r2SCAN+rVV10 predicts that the band of the C-C stretch of CH2 bonded to C and Si (mixed with the C-C stretch of CH3 bonded to C; rock of CH3 bonded to C; one mode per cell) at the reacting site after the step O-H* + O-Si(nPr)Cl2* → (O)2Si(nPr)Cl* + HCl (earlier: Si(nPr)Cl3 binds at O-H and loses Cl as HCl) on amorphous SiO2 with 4.1 OH per nm² (1.5 nm² cell) (remark: one small patch, and a learned potential made the glass; the product may have lower forms) has a mean bond distance of the stretching bonds of 1.535 angstrom, a Cartesian interatomic force constant along the bond of 16.4 eV/Å² and a contribution of the assigned motion to the band of 31 %.